First-principles data

Within LDA, TiVInC (space group P63mc) is found to have a cell volume per atom of 13 Å³ per atom.